Calculated properties

- Mo(110) with half a monolayer of O adsorbed at three-fold hollows in a (2×1) pattern, C atom (in C9H17HfN2; bonded to H, 2 C and Hf; one of 5 alike) of reacted HfCp(NMe2)3 (split into C9H17HfN2 (on Mo and O) and C2H6N (on Mo)), surface coverage 0.89 nm⁻²: PBEsol ΔSCF on r²SCAN+rVV10 geometries (remark: its lab check passed, but had no case like this; other products may be lower) Fermi-referenced C 1s XPS binding energy calibrated to a single measured peak 284.82 eV
- bare Si(100), with buckled dimers (p(2×2)), O atom (bonded to C) of intact adsorbed CO2, coverage 0.85 per nm²: r²SCAN ΔSCF on r²SCAN+rVV10 geometries (remark: less sure, as electrons probably drifted into a level that the hole pulls down) EB(O 1s) (adsorbate-free surface E_vac = 0, calibrated to one experimental line) 536.13 eV
- a-Si3N4 with 4.3 NH2/nm² and 4.3 NH/nm², reaction N-H* + Ru(EtCp)2 → N-Ru(EtCp)* + EtCpH (Ru(EtCp)2 = bis(ethylcyclopentadienyl)ruthenium) at a full inhibitor layer of butyltrihydroxysilane (bound by Si(nBu)(OH)3 + NH2* → SiC4H11O3* + NH3; 3.4 per nm²), less one molecule per cell,, cell footprint 1.16 nm²: rev-vdW-DF2//r²SCAN+rVV10 (remark: not checked against measurements; its edge-sharing tetrahedra may be unusually reactive; one patch of a glass that a learned potential made; the reference layer relaxed to a lower form; the slab has a lower form) final-state energy with products adsorbed, relative to reactants at infinite separation 1.79 eV
- Ta_4 cluster on the clean α-Al2O3(0001) surface, most stable 3D or vertical isomer: r²SCAN+rVV10 closest Ta···Ta contact within the cluster 2.56 angstrom, d_min(O_surf) 2.18 angstrom, Bader net charge on the supported cluster (positive = electron-deficient) 0.71 e, Hirshfeld net spin population N↑ − N↓ of the cluster 3.2 Bohr magnetons, adhesion energy of the cluster to the support, without cluster relaxation energy (positive = attractive) 6.41 eV
- ferroelectric orthorhombic (Pca2_1) Hf0.5Zr0.5O2(001) sandwiched between NbN(110) electrodes under short-circuit conditions, ordered alloy, 8 cation layers thick, NbN (NaCl structure) strained to the film's in-plane lattice, single-domain state, abrupt interfaces, polarization zero at cubic fluorite: r²SCAN+rVV10 (remark: not checked against measurements) out-of-plane polarization Pz of the film's central structure, evaluated at zero field with cubic fluorite as the reference 36.7 μC/cm2, electric displacement D at the film center 33.2 μC/cm2, through-thickness strain in the middle of the film relative to bulk strained to the same in-plane lattice 0.6 %, bulk ⟨Δz⟩ (mean out-of-plane polar cation–anion offset) 0.29 angstrom
- surface reaction SiBr2Cl(ads) → SiBr2(ads) + Cl(ads) on C49-TiSi2(021) with Si termination (lattice parameters a < c < b): harmonic transition-state theory on rev-vdW-DF2 (remark: this method missed its lab check on barriers; the saddle has no imaginary mode on a rigid slab; the barrier may be too low, as DFT didn't follow the whole path) base-10 logarithm of the forward reaction rate constant in s⁻¹ at 200 °C 9.1, base-10 logarithm of the forward reaction rate constant in s⁻¹ at 300 °C 9.7, base-10 logarithm of the forward reaction rate constant in s⁻¹ at 400 °C 10.1, log10 of the reverse rate constant in s⁻¹ at 300 °C, per site at unit coverages 4.1
- wz-GaN with a cation-site Fe concentration of 25%, zero external stress, random alloy modelled by one Ga36Fe12N48 SQS, no domain walls: HSE06 (remark: not checked against measurements; an electronic state is unsure) elastic stiffness constant C11 336 GPa, elastic stiffness constant C12 138 GPa, elastic stiffness constant C13 112 GPa, elastic stiffness constant C33 356 GPa, elastic stiffness constant C44 88 GPa
- the reaction acac* → CH3CCHC(CH3)O* + O* on Al-terminated θ-CuAl2(001), acac: acetylacetonate: optB88-vdW//rev-vdW-DF2 (remark: not checked against measurements; the surface itself rearranges) surface reaction energy ΔE, each adsorbate in its own cell -1.30 eV
- a-SiCN:H with 21 at.% H (modeled as Si46N32C26H28), one HF molecule, guest stationary in the most stable position of one cell, its centre 2.01 Å from the nearest atom of the empty glass, nearest guest–host pair H–N at 1.62 Å: r²SCAN+rVV10 (remark: the glass is a bond-switching model; for the intact gas, which may also react with the glass) highest harmonic eigenfrequency of the guest with the glass immobilised 2580 cm⁻¹, 2nd highest harmonic frequency from the guest-only partial Hessian 1020 cm⁻¹, ω_harm of the guest (3rd highest mode, fixed host) 980 cm⁻¹, 4th highest harmonic frequency from the guest-only partial Hessian 230 cm⁻¹, 5th highest harmonic frequency from the guest-only partial Hessian 180 cm⁻¹, 6th highest harmonic frequency from the guest-only partial Hessian 120 cm⁻¹
- dissociation of adsorbed Ta(NH2)(HF)F to adsorbed Ta(NH2)F and HF on N-terminated ε-TaN(10-11): rev-vdW-DF2 (remark: this method missed its lab check; freeing the products takes more than this barrier; a reactant or product has no intact minimum) ETS − EIS, with the adsorbed reactant as initial state 0.04 eV
- atomic B on the mixed Al/Ni-terminated NiAl(110) surface: rev-vdW-DF2 nearest-neighbour B_ads–Ni_surf distance 1.87 angstrom, nearest-neighbour B_ads–Al_surf distance 2.15 angstrom
- monoclinic HfO2 (space group P21/c), Si on Hf's site next to interstitial H, in its lowest form at each charge: DD-r²SCAN (remark: not checked against measurements) lowest eigenvalue of the elastic dipole tensor in charge state +1, with the Fermi level at the VBM (positive for lattice expansion) -4.0 eV, intermediate principal value of the force dipole tensor (elastic dipole, positive for dilation of the crystal) in the +1 charge state, EF at the valence band top 6.2 eV, highest elastic dipole principal value for the defect with charge +1, Fermi level at the top of the valence band (expansion positive) 12.7 eV
- van der Waals stack of two oppositely oriented HfS2 monolayers in the AbC AcB arrangement, 2 GPa out-of-plane compression, bottom-to-top site notation, anions capitalized: rev-vdW-DF2 (remark: not checked against measurements) theoretical bandgap 1.12 eV
- gaseous FeS2, name: iron disulfide: binary-encounter-Bethe (BEB) theory on Hartree-Fock orbitals with an ωB97M-V threshold (remark: not checked against measurements; its ionization threshold is unsure; Hartree-Fock's electronic state may differ from DFT's; a ground state's spin is unsure; spin-contaminated) maximum of the total ionization cross section σ_ion(E) for electron collisions 10.3 Å², peak position of the electron-impact ionization cross section 63 eV
- Si0.5Ge0.5(100), with OH on each dimer's Si and H on its Ge, on alternate sides of the row, band of the bend of GeH bonded to Ge and two Si (4 modes per cell), cell covering 1.2 square nanometres: GGA-PBEsol (remark: not checked against measurements; one random arrangement of the alloy) IR intensity per cell with the field normal to the surface 3.0 km/mol
- low-cristobalite SiO2(101) with single (non-geminal) silanols at an areal density of 4.9 nm⁻², ordered monolayer of the silanetriol C12H25F3O3Si (O-H* + R-Si(OH)3 → O-Si(OH)2R* + H2O, R = 12,12,12-trifluorododecyl), 4.9 molecules per square nanometre, with 2 in the computational cell: rev-vdW-DF2 (remark: this kind of calculation missed its lab check; such changes were mostly too negative; the silanes aren't cross-linked) work function change upon coating (vacuum level shift, no band bending) 2.08 eV
- PH + Cl channel of gas-phase PHCl dissociation: PBE0-D3(BJ)//ωB97X-D3(BJ) (remark: not checked against measurements) bond dissociation energy D_0 3.38 eV
- decomposition of chemisorbed or physisorbed RhF3 to surface-bound RhF2 and F on Al/Rh-terminated RhAl(110): harmonic transition-state theory on r²SCAN+rVV10//rev-vdW-DF2 (remark: the same calculation in rev-vdW-DF2 missed its lab check on barriers) base-10 logarithm of the forward reaction rate constant in s⁻¹ at 200 °C 9.7, base-10 logarithm of the forward reaction rate constant in s⁻¹ at 300 °C 10.2, base-10 logarithm of the forward reaction rate constant in s⁻¹ at 400 °C 10.6, log10 of the reverse rate constant in s⁻¹ at 300 °C, per site at unit coverages 2.2
- InGaZnO4 in the amorphous phase, O atom (neighbours Ga at 1.88 Å (which has 4 O), Zn at 1.99 Å (4 O), Zn at 2.11 Å (4 O), In at 2.26 Å (5 O); 1.75 Å from the defect) at an O vacancy (charge +2; the missing O was bonded to 1 In and 2 Zn; nearest metals In at 2.2 Å, Zn at 2.4 Å, Zn at 2.5 Å, Ga at 2.7 Å and Ga at 2.8 Å), broadening = 1 eV, energy calibrated to expt. ZnO peak: r²SCAN with half a core hole (remark: not checked against measurements; a learned potential made the glass) absolute height of the 1st of 3 peaks in the oxygen K-edge absorption spectrum 1.45 Mb, O K-edge XAS peak cross-section (peak 2 of 3) 0.70 Mb, O K-edge XAS peak height (absolute cross section, 3rd of 3 peaks) 0.57 Mb
- dissociation of cyclic CH(SiCl2)CHCHCHCH* into (Cp)* + SiCl2* on Si-terminated CoSi2(111): rev-vdW-DF2 (remark: this method missed its lab check) ETS − EIS, with the adsorbed reactant as initial state 0.43 eV
- yttrium (space group P63/mmc), slip by 1/3[1-100] on the (0001) plane: LDA on r²SCAN geometries (remark: not checked against measurements) unstable SFE with out-of-plane relaxation only 144 mJ/m², generalised stacking fault energy at complete slip, with relaxation restricted to the normal direction 27.2 mJ/m²
- polar Pca2₁ phase of Hf0.5Zr0.5O2 with 3.12 cat.% Al and F on 1.56% of anion sites, mechanically free, single Zr16Hf15AlO63F SQS, monodomain, long axis as 1, polarization as 3, sign of P taken from the fluorite reference: r²SCAN+rVV10 clamped-ion piezoelectric constant e33 0.61 C/m2, internal-strain contribution to the piezoelectric constant e33 -2.13 C/m2, clamped-ion elastic constant C33 438 GPa
- AlCl3(ads) → AlCl2(ads) + Cl(ads) on the W(110) surface: harmonic transition-state theory on rev-vdW-DF2 (remark: this method missed its lab check on barriers; it probably has a faster way to split) base-10 logarithm of the forward reaction rate constant in s⁻¹ at 200 °C 12.6, base-10 logarithm of the forward reaction rate constant in s⁻¹ at 300 °C 12.6, base-10 logarithm of the forward reaction rate constant in s⁻¹ at 400 °C 12.6, log10 of the fraction of gas-phase collisions with the surface that lead to reaction at 300 °C 0.0
- tetragonal (P42/nmc) ZrO2 with Ce on 25% of the cation sites, stress-free, one quasi-random Zr24Ce8O64 cell: r²SCAN+rVV10 Bader charge of Ce (average) 2.41 e, Bader charge of Zr (average) 2.69 e, Bader charge of O (average) -1.31 e